Computed values

RPBE//rev-vdW-DF2 predicts that SiH₄ adsorbed on the Si-terminated Mo₃Si(110) surface pre-covered by 7.4 Br nm⁻² (1.35 nm² cell) (remark: a rough estimate, and no saddle) has an energy required to push the molecule through the adsorbed layer, relative to the gas of 1.61 eV.
r2SCAN+rVV10 predicts that a surface Hf atom (bonded to 6 O, and to N of the adsorbate; 1.0 Å below the adsorbate-free surface's top heavy atom) beside intact adsorbed HfCp(NMe2)3 on hydroxylated m-HfO₂(001) slab with 7.6 bridge-bonded OH per nm² of surface (coverage 0.95 per nm²) (remark: partly dissociated, with a bond stretched by over 18%; at best metastable, as a reacted form is lower) has a minimum Hf–O bond length of 2.02 Å, a maximum Hf–O bond length of 2.29 Å and a length of the Hf-N bond to the adsorbed species of 2.34 Å.
optB86b-vdW predicts that a parallel bilayer of GaSe-type InS on ZrSe2 in AbC BccB stacking (sites lettered from the bottom, anions in capitals, strained to a common lattice) (remark: not checked against measurements) has an Ev vs. top-surface vacuum level of -5.876 eV and a CBM energy referenced to the top-surface vacuum level of -5.317 eV.
rev-vdW-DF2 predicts that the band of the wag of CH2 bonded to two Mo and N (mixed with the rock of CH3 bonded to N; one mode per cell) at the reacting site after the step NMe2* → MeN=CH2* + H* (earlier: NMe2 is adsorbed alone) on bare Mo(110) (1.1 nm² cell) (remark: such values missed their lab check in r2SCAN+rVV10; the product may have lower forms) has a harmonic vibrational wavenumber ν̃ of 1175 cm^-1.
r²SCAN predicts that an O atom (bonded to 3 Ga; 3.88 Å from the defect) at an O vacancy holding one H (charge +1; as H on metal; the missing O was bonded to 1 Ga and 2 Zn; nearest metals Zn at 2.0 Å, Ga at 2.1 Å, Zn at 2.3 Å, Ga at 2.9 Å and Ga at 3.2 Å) in amorphous Ga-Zn oxide (Ga:Zn = 1:1) (remark: not checked against measurements; a learned potential made the glass; without the cell's charged background, about 0.2 eV higher per unit of positive charge; with the core hole its sign may differ) has an initial-state oxygen 1s core-electron binding energy minus its mean value in the film without defects of 0.54 eV and a ΔEB(O 1s, initial state) with respect to the same site in the defect-free cell of 0.63 eV.
RPBE on rescaled r2SCAN geometries predicts that a free-standing 2.2 nm thick (110) film of Os₂Al₃ in I4/mmm (10 atomic layers, 300 K, current along [1-10]) (remark: not checked against measurements) has a Sharvin conductance per unit width with EF shifted by -0.2 eV of 17.0 G₀/nm, a Sharvin conductance per unit width with EF shifted by -0.1 eV of 15.7 G₀/nm, a Sharvin conductance per unit width with EF shifted by +0.1 eV of 11.0 G₀/nm and a Sharvin conductance per unit width with EF shifted by +0.2 eV of 9.73 G₀/nm.
LAK on r2SCAN geometries predicts that an O atom (bonded to 3 Ga; to 3 Ga and 1 Zn without the defect; 2.93 Å from the defect) at interstitial H (charge -1; as H on metal; nearest metals Ga at 1.5 Å, Zn at 2.3 Å, Ga at 3.1 Å, Ga at 3.2 Å and Ga at 3.2 Å) in amorphous In-Ga-Zn oxide (In:Ga:Zn = 1:2:1) (remark: such values missed their lab check; a learned potential made the glass; usually not the lowest form at this charge) has a nuclear quadrupole coupling constant C_Q of ¹⁷O of 4.39 MHz.
ωB97M-V/SMD//B3LYP-D4 gives aqueous H₂O₂–HCl oxidation of the Si–H bond of SiH₂(GeH₃)–H as a molecular model of SiGe (3 further explicit waters, etchant at 1 mol/L, its parts already together, one-step oxidation) (remark: this method missed its lab check; the change with temperature is unreliable; probably too high, as this functional overestimates saddles with a long O-O bond) a Gibbs free energy barrier at 80 °C (largest rise from the reactants or any preceding minimum) of 151.6 kJ mol⁻¹ and a log10 of the pseudo-first-order Eyring rate constant per bond in s⁻¹ at 80 °C and 1 mol/L preassociated etchant of -9.6.
HSEsol gives a defect pair of Be substituting for Si and an O interstitial defect in 4H-SiC (in its lowest form at each charge) (remark: not checked against measurements) a lowest principal value of the force dipole tensor at defect charge q = -1, Fermi level at the top of the valence band (positive when it dilates the crystal) of 4.4 eV, an elastic dipole tensor, middle principal component, q = -1, EF at VBM, positive if the defect expands the lattice of 5.9 eV and a maximum eigenvalue of the elastic dipole tensor Pij for q = -1 and EF = E_VBM (positive = expansive) of 25.1 eV.
G0W0@ωB97X-D3(BJ)//ωB97X-D3(BJ) predicts that gaseous RuF3(NH2) (name: amidotrifluororuthenium) (remark: not checked against measurements; a ground state's spin is unsure) has an EB of occupied level 7 (numbered from the HOMO, degenerate levels grouped) of 13.3 eV, an EB of occupied level 8 (numbered from the HOMO, degenerate levels grouped) of 13.4 eV, an EB of occupied level 9 (numbered from the HOMO, degenerate levels grouped) of 13.7 eV, an EB of occupied level 10 (numbered from the HOMO, degenerate levels grouped) of 13.9 eV, an EB of occupied level 11 (numbered from the HOMO, degenerate levels grouped) of 14.5 eV and an EB of occupied level 12 (numbered from the HOMO, degenerate levels grouped) of 14.5 eV.
HSE06 on r2SCAN geometries predicts that an O atom (bonded to 1 Ga and 3 Zn; 2.87 Å from the defect) at an O vacancy holding two H (charge 0; as two H on metals; the missing O was bonded to 1 Ga and 3 Zn; nearest metals Ga at 1.8 Å, Zn at 2.1 Å, Zn at 2.2 Å, Zn at 3.1 Å and Zn at 3.2 Å) in amorphous Ga-Zn oxide (Ga:Zn = 1:2) (remark: such values missed their lab check; a learned potential made the glass; includes a lasting rearrangement of the glass) has a nuclear quadrupole coupling constant C_Q of ¹⁷O of -3.11 MHz.
rev-vdW-DF2 predicts that the N-terminated (101̄1) surface of epsilon-phase TaN containing one Ni-on-Ta point defect at a depth of 3.3 Å (remark: this method missed its lab check on pure metals) has an energy change on replacing one Ta with Ni (solid Ta and ferromagnetic solid Ni reservoirs) of 3.18 eV.